First-principles data

We ran LDA on r²SCAN+rVV10 geometries on a short-circuited W(110)/Hf0.5Zr0.5O2(001)/W(110) capacitor with a polar Pca2_1 film (8 cation planes thick, ordered alloy, bcc W strained to fit the film, abrupt single-domain model, polarization counted from cubic fluorite, with Nb in place of the metal of the electrode's first plane at its top interface, at the top electrode) (remark: the same calculation in r2SCAN+rVV10 missed its lab check; includes any change in the interface's bonding) and found that its change in the electron barrier on polarization switching (pointing away from the electrode minus toward it) is -0.06 eV. We ran PBEsol with a finer k-mesh on r²SCAN+rVV10 geometries on a short-circuited TiN(111)/Hf0.5Zr0.5O2(001)/TiN(111) capacitor with a polar Pca2_1 film and Ti-terminated electrodes (8 cation planes thick, ordered alloy, rock-salt TiN strained to fit the film, abrupt single-domain model, polarization counted from cubic fluorite, with 1/2 O removed and 1/2 F added for each outermost cation at its top interface, at the top electrode) (remark: the same calculation in r2SCAN+rVV10 missed its lab check; includes any change in the interface's bonding) and found that its change in the electron barrier on polarization switching (pointing away from the electrode minus toward it) is 0.12 eV.